First-principles data

Task: estimate the DFT-PBEsol result for C replacing Be (C_Be) in bromellite (beryllia) (q = -2, off-site relaxation to a geometry resembling C_i + neighboring vacancy).
Answer: 2nd shortest C–O distance, counting neighbors of C and of its unrelaxed position 2.58 angstrom, C–O bond-stretching force constant k (2nd closest O among the neighbours of C and of its original site) -0.7 eV/Å², 3rd shortest C–O distance, counting neighbors of C and of its unrelaxed position 2.97 angstrom, longitudinal spring constant between carbon and its 3rd nearest oxygen atom among the neighbors of its relaxed and initial positions 0.1 eV/Å², interatomic distance between C and the 4th nearest of the oxygen atoms neighboring it or its starting position 3.16 angstrom and C–O stretching force constant for the 4th nearest O among the neighbors of C and of its initial site -0.3 eV/Å²